DFT results

We ran r2SCAN+rVV10 on GdI2 in P2/c and found that its mass density is 6.21 g cm⁻³, its signed distance to the hull of all other phases (positive above) is 96 meV/atom, its cohesive energy of the solid is 3.84 eV/atom and its Fermi-level density of states is 0.57 per eV per atom. We ran r2SCAN+rVV10 on Rb2CuBeBr6 in P21/m and found that its mass density is 3.91 g cm⁻³, its signed distance to the hull of all other phases (positive above) is 28 meV/atom and its cohesive energy of the solid is 3.14 eV/atom. We ran DFT (r2SCAN) on Mn2FeBe3 in P-3m1 and found that its total magnetic moment per atom is 1.24 Bohr magnetons per atom. When SrRhSi3 in I4mm (treated as non-magnetic) is calculated with DFT (PBE), the mass density is 4.97 g cm⁻³, the cohesive energy of the solid is 4.80 eV/atom and the Fermi-level density of states is 0.36 per eV per atom. We ran DFT (r2SCAN) on LiMgIn2P3 in I-4m2 and found that its volume is 22.4 A^3/atom. We ran an independent-particle absorption spectrum with spin-orbit coupling (PBE, with HSE06's shift) on IrTe6Br3 in R-3c (gap: HSE06, wavelength: 589, thickness: 500) and found that its calculated absorption onset relative to the band gap with spin–orbit coupling is 0.28 eV, its difference in optical absorption threshold between polarizations including spin-orbit interaction is 0.05 eV, its α_SOC(589 nm) is 16.55 per μm, its maximum theoretical photovoltaic efficiency of a 500 nm thick absorber layer including spin-orbit coupling is 23.3 %, its SOC-included refractive index at a wavelength of 589 nm is 4.73 and its double refraction at a wavelength of 589 nm with spin-orbit effects included is 0.669. When Pr4Mn3GeO12 in P-1 is calculated with r2SCAN+U, the heat of formation is -2.92 eV/atom. We ran DFT (PBE) on TbRu3B2 in P6/mmm (remark: 4f moments left out) and found that its total magnetic moment per atom is 0.00 Bohr magnetons per atom. We ran hybrid DFT (HSE06) on BrCl in P-1 and found that its calculated smallest direct gap is 1.44 eV. When LaRu4B4 in P42/n is calculated with DFT (PBE), the mass density is 8.45 g cm⁻³, the signed distance to the hull of all other phases (positive above) is -41 meV/atom, the cohesive energy of the solid is 6.72 eV/atom and the Fermi-level density of states is 0.79 per eV per atom. When RbDyO2 in R-3m is calculated with hybrid DFT (HSE06) (remark: 4f levels left out), the calculated smallest direct gap is 5.23 eV. When Mg2AlSi2N5 in Cmc21 (treated as non-magnetic) is calculated with DFT (r2SCAN), the volume is 10.6 A^3/atom. We ran DFT (r2SCAN) on HfNi in Pnma and found that its calculated band gap is 0.00 eV. When Tl3MoBr5 in C2/m is calculated with r2SCAN+U, the mass density is 5.63 g cm⁻³. When Cr2VO3Cl3 in Pmmn is calculated with DFT (PBE), the total magnetic moment per atom is 0.00 Bohr magnetons per atom. When ScTiRh2Ge2 in Pnma is calculated with DFT (r2SCAN), the total magnetic moment per atom is 0.00 Bohr magnetons per atom.